| Formula | Space group | System | Functional | Remark | Formation energy E_f [eV] |
|---|---|---|---|---|---|
| NaCuS | P63/mmc | neutral Na-on-Cu antisite, 24-atom cell, from the pure elements | r2SCAN+D4 | - | -0.12 |
| ordered TiV₄Ge₀.₅Si₂.₅ | P1 | neutral antisite titanium on the vanadium sublattice (Ti_V) (site 4 of 4), 32-atom cell, μi = μi(pure element) | HSE06 hybrid DFT | doubtful: it includes the strain energy of another functional's geometry | -0.31 |
| NaIrS2 | P-3m1 | neutral Na vacancy, 36-atom cell, from the pure elements | optPBE-vdW | - | 1.92 |
| TiTaSb | I4/mmm | neutral Ta-on-Ti antisite, 30-atom cell, from the pure elements | HSE06 hybrid DFT | doubtful: it includes the strain energy of another functional's geometry | 0.97 |
| Nb2GaN | P63/mmc | neutral Ar interstitial, 32-atom cell, from the pure elements | vdW-DF3-opt1 | doubtful: it includes the strain energy of another functional's geometry | 7.47 |
| SrI4 | P-1 | neutral I vacancy (next to 1 I and 3 Sr), 30-atom cell, I-rich | GGA-PBEsol | - | 1.94 |
| barium strontium iron oxide (BaSrFeO₄) | Cmcm | neutral strontium-site vacancy (V_Sr), 28-atom cell, μi = μi(pure element) | r2SCAN meta-GGA | - | 7.19 |
| SnGeTe2 | Pm | neutral Te vacancy (site 4 of 4), 32-atom cell, from the pure elements | PET-OMAD-S (machine-learned potential) | - | 1.76 |
| intermetallic Au₇Al₃ | P6₃mc | neutral gold-site vacancy (V_Au) (7-fold site), Al-rich environment, 40 atoms per supercell | PET-MAD-S 1.6 (machine-learned potential) | - | 0.33 |
| intermetallic Ca₃Ni₈In | R3m | neutral nickel-site vacancy (V_Ni) (site 1 of 4), 36-atom cell, μi = μi(pure element) | GGA-PBEsol | - | 1.36 |
| ordered ZrPdAgIn₀.₅Al₀.₅ | P-4m2 | neutral indium-site vacancy (V_In), 32-atom cell, μi = μi(pure element) | optB88-vdW | doubtful: it includes the strain energy of another functional's geometry | 2.28 |
| Zn₃Be₂SSe₄ | I-4m2 | neutral selenium interstitial (Seᵢ), 50-atom cell, μi = μi(pure element) | GGA-PBEsol | - | 1.94 |